Computed values

Within DFT-PBEsol, triclinic ordered MgSn0.25Ge0.75N2 [P1] is found to have a formation energy of -0.61 eV per atom.
Within PET-OMAD-S (machine-learned potential), orthorhombic Ga6La2PtRh [Amm2] is found to have a formation energy of -0.78 eV per atom.
tetragonal ordered Hg0.5Cd0.25Zn0.25Te [I-4] was studied in PET-OMAD-S (machine-learned potential), where its formation energy equals -0.26 eV per atom.
Within DFT-PBEsol, orthorhombic C4NbTiW2 [Cmm2] is found to have a formation energy of -0.18 eV per atom.
Within mBEEF, orthorhombic CuIrNbRu [Pmmm] is found to have a formation energy of -0.26 eV per atom.
Within MACE-MPA-0 (machine-learned potential), rhombohedral AgGa2NaO4 [R-3m] (superlattice with 1/1 periodicity) is found to have a formation energy of -1.53 eV per atom.
LaYRhGe [Amm2] was studied in DFT-r2SCAN, where its formation energy equals -0.91 eV per atom.
Within PET-OMat-S+D3(BJ) (machine-learned potential), tetragonal Ba2H2Se [I4/mmm] is found to have a formation energy of -1.14 eV per atom.
Within DFT (LDA), tetragonal indium monoantimonide (InSb) [I4/m] (remark: doubtful: it includes the strain energy of another functional's geometry) is found to have a formation energy of 0.03 eV per atom. Experiment gives InSb (cubic, F-43m) a formation enthalpy of -0.158 eV/atom (298 K).
TaPO5 [P4/nmm] was studied in DFT-HSE06, where its formation energy equals -2.68 eV per atom.
Within DFT-HSE06, tetragonal IrRu2Sc3 [P4/mmm] is found to have a formation energy of -0.90 eV per atom.
hexagonal yttrium selenide fluoride (YSeF) [P63mc] was studied in SCAN+rVV10, where its formation energy equals -3.11 eV per atom.
monoclinic AsBaSbSrZn [Pm] was studied in DFT-PBEsol, where its formation energy equals -0.87 eV per atom.
monoclinic lithium metathiogermanate (Li2GeS3) [Cc] was studied in MACE-MPA-0 (machine-learned potential), where its formation energy equals -0.90 eV per atom.
Within DFT-HSE06, tetragonal ClF5TiZr [I4mm] (remark: not the ground state) is found to have a formation energy of -3.36 eV per atom.
monoclinic Cd3K6O [C2/m] was studied in MACE-MPA-0 (machine-learned potential), where its formation energy equals -0.36 eV per atom.